Calculated properties

At the CCSD(T) with measured sublimation enthalpies level, the reaction Ru(cod)(CO)3(g) + 8 HCOOH(g) → Ru(s) + 19 CO(g) + 14 H2(g) (cod: 1,5-cyclooctadiene) shows a 298 K reaction enthalpy of 13.14 eV.
At the ωB97M(2) with measured sublimation enthalpies level, the reaction Mo(N(CH3)2)4(g) + 3 (CH3)3CNH2(g) → Mo(s) + 3 CH3C(CH2)CH3(g) + HN(CH3)2(g) + 6 HCN(g) + 10 H2(g) (remark: the same calculation in ωB97M-V missed its lab check) shows a 298 K reaction enthalpy of 10.62 eV.